AgCaSeCl [No. 166] (+1.5% biaxial strain in the (0001) plane) was studied in MACE-MPA-0+D3(BJ) (machine-learned potential), where its energy difference ΔE with respect to the unstrained lattice equals 2.134 meV atom⁻¹ and its mean in-plane stress (negative in compression) equals 0.917 GPa.
Ca3S2Te [P-3m1] (-2.25% biaxial strain in the (0001) plane, other dimensions held) was studied in PET-OMat-S (machine-learned potential), where its energy difference ΔE with respect to the unstrained lattice equals 10.05 meV atom⁻¹ and its mean in-plane stress (negative in compression) equals -2.854 GPa.
Within PET-MAD-S 1.6+D3(BJ) (machine-learned potential), Pb$_{2}$CsF$_{5}$ [No. 139] (-1.6% uniaxial strain along [100]) is found to have an energy difference ΔE with respect to the unstrained lattice of 1.154 meV atom⁻¹ and an axial stress under uniaxial loading (tensile positive) of -1.178 GPa.
lead(II,IV) oxide [No. 55] (+4.5% uniaxial strain along [010], other dimensions held) was studied in PET-OMat-S (machine-learned potential), where its energy difference ΔE with respect to the unstrained lattice equals 6.957 meV atom⁻¹ and its axial stress under uniaxial loading (tensile positive) equals 2.454 GPa.
primitive-mixed CuAu copper zinc tin sulfide (-1.2% biaxial strain in the (001) plane) was studied in PET-OMAD-S (machine-learned potential), where its energy difference ΔE with respect to the unstrained lattice equals 1.377 meV atom⁻¹ and its mean in-plane stress (negative in compression) equals -0.956 GPa.
Within r2SCAN+D3(BJ)+SOC, Ti$_{2}$Ba$_{3}$O$_{7}$ [No. 42] (-2.25% uniaxial strain along [010]) is found to have an energy difference ΔE with respect to the unstrained lattice of 3.918 meV atom⁻¹ and an axial stress under uniaxial loading (tensile positive) of -3.961 GPa.
rhombohedral graphite (C) [R-3m] (-1% uniaxial strain along [11-20]) was studied in r2SCAN+rVV10, where its energy difference ΔE with respect to the unstrained lattice equals 2.984 meV atom⁻¹ and its axial stress under uniaxial loading (tensile positive) equals -11.04 GPa.
Within LDA, Al$_{3}$P$_{2}$As [No. 119] (+1% biaxial strain in the (110) plane) is found to have an energy difference ΔE with respect to the unstrained lattice of 1.560 meV atom⁻¹ and a mean in-plane stress (negative in compression) of 1.198 GPa.
α-germanium monoselenide (+1% uniaxial strain along [010], other dimensions held) was studied in rVV10, where its energy difference ΔE with respect to the unstrained lattice equals 0.613 meV atom⁻¹ and its axial stress under uniaxial loading (tensile positive) equals 0.773 GPa.
Within MACE-MPA-0 (machine-learned potential), NiRu$_{2}$W [No. 123] (+1% uniaxial strain along [001]) is found to have an energy difference ΔE with respect to the unstrained lattice of 0.877 meV atom⁻¹ and an axial stress under uniaxial loading (tensile positive) of 2.046 GPa.
Within LDA, GaAg$_{2}$BO$_{4}$ [No. 82] (+1.5% biaxial strain in the (001) plane) is found to have an energy difference ΔE with respect to the unstrained lattice of 1.774 meV atom⁻¹ and a mean in-plane stress (negative in compression) of 1.821 GPa.
Within PET-OMAD-S (machine-learned potential), nickel trialuminide [No. 12] (+2% uniaxial strain along [100]) is found to have an energy difference ΔE with respect to the unstrained lattice of 0.794 meV atom⁻¹ and an axial stress under uniaxial loading (tensile positive) of 0.838 GPa.
Within SevenNet-0 (machine-learned potential), LaIr2B2N [I4/mmm] (+1.6% uniaxial strain along [001]) is found to have an energy difference ΔE with respect to the unstrained lattice of 1.961 meV atom⁻¹ and an axial stress under uniaxial loading (tensile positive) of 3.010 GPa.
Within MACE-MPA-0 (machine-learned potential), AlCuNiTi [No. 216] (+0.5% biaxial strain in the (001) plane) is found to have an energy difference ΔE with respect to the unstrained lattice of 0.281 meV atom⁻¹ and a mean in-plane stress (negative in compression) of 0.689 GPa.
Ca2SrBaP2O [I4mm] (under uniaxial strain of +0.5% in the [001] direction) was studied in GGA-PBEsol, where its energy difference ΔE with respect to the unstrained lattice equals 0.158 meV atom⁻¹ and its axial stress under uniaxial loading (tensile positive) equals 0.421 GPa.
Within GFN1-xTB (tight binding), silicon carbide [No. 187] (-2% uniaxial strain along [0001]) is found to have an energy difference ΔE with respect to the unstrained lattice of 0.395 meV atom⁻¹ and an axial stress under uniaxial loading (tensile positive) of -0.391 GPa.
CaHOF [No. 160] (+1.6% biaxial strain in the (0001) plane) was studied in r2SCAN+D4, where its energy difference ΔE with respect to the unstrained lattice equals 2.782 meV atom⁻¹ and its mean in-plane stress (negative in compression) equals 2.022 GPa.
Within MACE-MPA-0 (machine-learned potential), BeZn3Te4 [P-43m] (+3% biaxial strain in the (001) plane, other dimensions held) is found to have an energy difference ΔE with respect to the unstrained lattice of 16.42 meV atom⁻¹ and a mean in-plane stress (negative in compression) of 2.924 GPa.
antiperovskite InTi$_{3}$N (-2% biaxial strain in the (001) plane) was studied in LDA (remark: doubtful), where its energy difference ΔE with respect to the unstrained lattice equals 4.659 meV atom⁻¹.
ε1-copper germanide (+2% biaxial strain in the (010) plane) was studied in r²SCAN (remark: doubtful), where its energy difference ΔE with respect to the unstrained lattice equals 5.359 meV atom⁻¹.
Within bond-order (force field), wurtzite cadmium telluride (+4.5% shear strain between [11-20] and [1-100]) is found to have an energy difference ΔE with respect to the unstrained lattice of 3.396 meV atom⁻¹ and a shear stress τ of 0.711 GPa.
Within Stillinger-Weber (force field), HgZn2CdSSe3 [Cm] (-0.75% biaxial strain in the (001) plane) is found to have an energy difference ΔE with respect to the unstrained lattice of 0.882 meV atom⁻¹ and a mean in-plane stress (negative in compression) of -0.768 GPa.
Within LDA, 1T-HfSe2 [P-3m1] (+3% shear strain between [1-100] and [0001]) is found to have an energy difference ΔE with respect to the unstrained lattice of 1.027 meV atom⁻¹ and a shear stress τ of 0.457 GPa.
wurtzite AlN [P63mc] (-2.4% biaxial strain in the (11-20) plane) was studied in MEAM (force field), where its energy difference ΔE with respect to the unstrained lattice equals 6.885 meV atom⁻¹ and its mean in-plane stress (negative in compression) equals -3.916 GPa.